Calculated properties

crystal & symmetry & system & functional & remark & result \\
\hline
the reaction HCOOH* + F* → HCOO* + HF* on Ru(0001) precovered with 11.8 F per nm² & - & 1.02 nm² cell & r2SCAN+rVV10//rev-vdW-DF2 & not checked against measurements; an adsorbed state may be short-lived & ΔE_rxn (species adsorbed separately) -0.44 eV \\
the reaction SiH4* → SiH3* + H* on Ru/Si-terminated CsCl-type RuSi(110) precovered with 13.4 O per nm² & - & 0.97 nm² cell & rev-vdW-DF2 & this method missed its lab check on clean surfaces' barriers; the layer has a lower arrangement that the search missed; the surface itself rearranges; counts from the reactant's rearranged layer; the top may be too high, as its layer is in a higher form than the reactant's; may include a further rebuilding of the surface; DFT didn't follow the whole path; an earlier saddle may be higher & transition-state energy referenced to the vapour-phase reactant 0.31 eV \\
initially bare tetragonal SrTiO3(001), TiO2-ended, after adsorbing 9.9 HCl per nm² & - & removal of one surface atom as SrCl2(g), 1.21 nm² cell & rev-vdW-DF2//r2SCAN+rVV10 & not checked against measurements; a rebuilt layer, which a real surface needn't reach; an upper bound & removal energy at the easiest site found, with any ligands taken from the surface 3.58 eV \\
IrO2 & P4_2/mnm, tetragonal & Sn impurity, Δμ_i ≤ 0 and vacancy E_f ≥ 0 as the only bounds on the rich limits, no limits from other compounds & PBEsol on r2SCAN geometries & the same calculation in r2SCAN missed its lab check; this route is in doubt & activation energy for Ir-vacancy-mediated diffusion at equilibrium under Ir-rich conditions, referenced to the most stable site 7.68 eV; equilibrium activation energy Q for diffusion via Ir vacancies in the O-rich limit, measured from its lowest-energy site 5.02 eV \\
otherwise adsorbate-free GaP(110) & - & reaction CH3* + H* → CH4(g) (recombinative desorption) at two top atoms that face each other across a trough (Ga-CH3 and P-H), computational cell spanning 1.25 nm^2 & HSE06-D3(BJ)//r2SCAN+rVV10 & r2SCAN+rVV10 missed its lab check on barriers & reaction barrier 1.33 eV; reverse barrier height measured from the adsorbed product state 1.78 eV \\
F/Si(111), coverage 10.4 F nm⁻², adsorbed on the clean 2×2 adatom/rest-atom reconstruction & - & in-plane supercell area: 1.53 nm2 & r2SCAN+rVV10 & a rebuilt layer, which a real surface needn't reach & mean Bader charge of added F bonded to 1 Si -0.86 e; mean F-Si bond length for added F bonded to 1 Si 1.593 Å \\
bromellite (BeO) & - & (B_Be + H_i) complex, q = -2 & r2SCAN meta-GGA & such values missed their lab check & initial-state shift in O 1s core-electron binding energy (ΔCEBE) from its perfect-crystal value, for a single atom 4.2 Å from the defect center -2.61 eV \\
InGaZnO4 quenched into the amorphous state at 3 K ps⁻¹ & - & O atom (of those within 4 Å) whose 1s level changes most at interstitial H (charge -1) & LAK on r2SCAN geometries & such values missed their lab check; a learned potential made the glass; most sites include a lasting rearrangement of the glass; most sites probably have a lower form & mean magnitude of the ¹⁷O quadrupolar coupling constant C_Q over 31 sites 3.61 MHz; ¹⁷O C_Q magnitude (min of 31 sites) 1.86 MHz; maximum magnitude of the ¹⁷O quadrupolar coupling constant C_Q over 31 sites 5.55 MHz; ¹⁷O C_Q magnitude std. dev. (1σ, 31 sites) 1.05 MHz \\
initial complex of WH2(O)Cl2 with BH3 on the gas-phase ligand-exchange pathway to WH3(O)Cl + BH2Cl & - & singlet spin state & ωB97X-D3(BJ) & - & scissile W–Cl bond distance 2.32 Å; Mayer bond order of the W–Cl bond broken in the reaction 1.04; scissile B–H bond distance 1.27 Å; Mayer bond order of the B–H bond broken in the reaction 0.65; tungsten–hydrogen distance for the bond that the reaction forms 2.00 Å; Mayer bond order of the W–H bond formed in the reaction 0.29 \\
oxygen vacancy in amorphous In–Zn–O (In:Zn = 1:3) & - & - & DD-PBE0 + transition-state theory with r2SCAN prefactors & a learned potential made the glass; not checked against measurements & std. dev. over samples of the defect's diffusion activation energy, q = +2, 100–400 °C 0.19 eV \\
amorphous InZnO_x (In/Zn = 1/1) & - & In atom (bonded to 5 O; 3.19 Å from the defect) at interstitial H (charge -1; as a hydroxyl; nearest metals In at 2.2 Å, Zn at 2.3 Å, Zn at 2.3 Å, Zn at 2.5 Å and Zn at 2.8 Å) & LAK on r2SCAN geometries & such values missed their lab check, which had only other elements; a learned potential made the glass; it may ionize in a larger cell; metals trap two of the electrons, and in HSE06 such forms are almost never as stable as charge +1 & ¹¹⁵In quadrupolar coupling constant C_Q -192 MHz \\
GaN & - & Pd_Ga center, charge 0, spin 3/2, about C3v symmetry, nucleus: Ga with 4 N at 1.93 to 1.95 Å, 3.2 Å from the atom with the most spin, mean of 3 alike & r2SCAN on HSE06 geometries & - & integrated spin magnetization in the atom's Voronoi volume 0.004 electrons \\
o-HfO2 & Pca2_1, orthorhombic & (Si_Hf + O_i) complex, charge -2, at a 3-fold site of O, C1 symmetry, local vibrational mode: the 2nd highest of 3 found about its light atoms, mostly of atoms other than the defect's Si and O & r2SCAN meta-GGA & its lab check passed, but had no case like this; may lie within the host's longitudinal optical band & isotopic shift Δν in the harmonic approximation (³⁰Si relative to ²⁸Si at the Si atom of the defect) -1.1 cm-1; isotopic shift in harmonic frequency when the defect's ¹⁶O is replaced by ¹⁸O -2.5 cm-1 \\
initially bare α-Al2O3(0001), after replacing 5.1 O per nm² by S & - & reaction O(surface) + H2S(g) → S(surface) + H2O(g), 1.37 nm² cell & (RPA+rSE)@PBEsol//r2SCAN+rVV10 & not checked against measurements; a rebuilt layer, which a real surface needn't reach & cumulative average reaction energy up to this coverage, starting from zero 0.81 eV \\
O interstitial near the SiO2/4H-SiC(11-20) interface & - & amorphous SiO2 layer, 0.8 Å away from interface 1, bonded to 2 silicon atom(s) when the charge is 0 and 2 when it is -2 & HISS & one site in one model; includes a wider rearrangement of the stack; its rebonding leaves an atom further out short of a bond; the defect moves or rebonds away from this site; not converged with the cell's size; its depth differs with its charge; the same calculation in HSE06 missed its lab check & effective Hubbard correlation energy U of the defect at charge -1 -0.07 eV \\
AlN & P6_3mc, hexagonal & ordered B-for-Al substitution (1 per 4 Al sites), wz-Al3BN4, charge-neutral, SG Cm, B in fully occupied (0001) layers, shear loading on (10-10) along [-12-10], remaining stresses relaxed & r2SCAN meta-GGA & the cell distorts with no load, and only one orientation of that was followed; B has broken a bond, so the cell is no longer wurtzite & strain normal to the shear plane at 21% shear strain 1.4 %; strain normal to the shear plane at 22.8% shear strain 1.5 %; strain normal to the shear plane at 24.5% shear strain 1.6 % \\
4H-SiC & P63mc & Cr on C's site, 4H polytype, quasi-cubic (k) C site, neutral, 2 unpaired electrons, Cr relaxed off the site, like an interstitial beside a vacancy, 1e20 defects/cm³, averaged over directions & PBEsol (partly with r2SCAN force constants) + T-matrix and Boltzmann transport & the same calculation in r2SCAN missed its lab check; leaves out scattering by the defect's spin or reorientation; from a small supercell, whose images affect the defect strongly & κ_ph at T = 200 K 247 W m⁻¹ K⁻¹; κ_ph at T = 400 K 110 W m⁻¹ K⁻¹; κ_ph at T = 600 K 76.4 W m⁻¹ K⁻¹ \\
cristobalite-like GeSe2 & I-42d, tetragonal & Nb_Ge center, dopant-favourable growth limit, (Δμ_Nb, Δμ_Ge) = (-2.18, -0.06) eV with respect to the elements & r2SCAN+rVV10 with HSE06 band edges & not checked against measurements & formation energy (charge +1, Fermi level at VBM) 0.64 eV; formation energy (charge 0, Fermi level at VBM) 1.52 eV; formation energy (charge -1, Fermi level at VBM) 3.31 eV; formation energy (charge -2, Fermi level at VBM) 4.96 eV; formation energy (charge -3, Fermi level at VBM) 7.47 eV; formation energy ΔE_f with the Fermi level at the center of the bandgap 1.52 eV \\
hydroxylated monoclinic ZrO2(-111), with 4.5 bridging OH per nm² & - & N atom (bonded to 2 C and Sn; one of 2 alike) of intact adsorbed Sn(NMe2)4, coverage 0.75 per nm² & r2SCAN ΔSCF on r2SCAN+rVV10 geometries & not checked against measurements; a bond of the surface opens & ΔBE(N 1s) relative to N bound to 2 C and Sn in TDMASn vapor -1.30 eV; initial-state contribution to the N 1s core-level shift relative to N bonded to 2 C and Sn in gas-phase Sn(NMe2)4 -0.41 eV; final-state (screening) part of the N 1s shift relative to N bonded to 2 C and Sn in gaseous Sn(NMe2)4 -0.89 eV \\
α-cristobalite SiO2(101) with a single-silanol density of 4.9 nm⁻² & - & band of the antisymmetric C-H stretch of CH2 bonded to C and O (the higher in wavenumber of 2 such; one mode per cell) at the reacting site after the step O-HfCl3* + glycol → O-HfCl2(OCH2CH2OH)* + HCl (earlier: HfCl4 binds at O-H and loses Cl as HCl), slab model with a cell area of 1.6 nm² & rev-vdW-DF2 & not checked against measurements; the product may have lower forms & infrared intensity per cell for polarization perpendicular to the surface 0.1 km/mol \\
the gas-phase dissociative ionization e⁻ + GeF(hmds) → Ge(hmds) + F⁺ + 2 e⁻ & - & hmds: bis(trimethylsilyl)amido & ωB97M-V//ωB97X-D3(BJ) & not checked against measurements & 0 K thermochemical threshold energy 23.01 eV \\
reaction Ni(EtCp)2(g) + 7/4 HCHO(g) → Ni(s) + 9/4 cyclo[C(CHCH3)CHCHCHCH](g) + 7/4 H2O(g) & - & - & ωB97M-V with measured sublimation enthalpies & this method missed its lab check & 298 K reaction enthalpy -0.37 eV \\
(110) surface of GaAs capped with one OH on each top-layer Ga and one H on each top-layer As & - & etch step *Ga + *OH + HCl(g) + H2O(g) → *Ga-Cl + H2O(g) + H2O(g) (HCl turning OH into H2O, with H2O as the proton's relay), in-plane supercell area: 1.35 nm2 & RPBE//r2SCAN+rVV10 & not checked against measurements; a higher saddle may lie on the way; a lower path may exist; the saddle covers only a later part of the step; the saddle covers only part of the step; the saddle may be that of another motion; the surface is metastable, as it has a lower form & activation energy of the reverse reaction, measured from the adsorbed products 0.66 eV \\
rutile SnO2(110) hydroxylated to 4.7 terminal OH and 4.7 bridging OH per nm² & - & Cl atom (in Cl3Ti; bonded to Ti; accepting 2 H bonds from O) of the adsorbed product of the step O-H* + TiCl4 → O-TiCl3* + HCl, at a coverage of 0.78/nm² & PBEsol ΔSCF on r2SCAN+rVV10 geometries & its lab check passed, but had no case like this; the product may have lower forms & BE(Cl 2p3/2) relative to E_vac of the surface prior to adsorption (single-line experimental calibration) 203.70 eV \\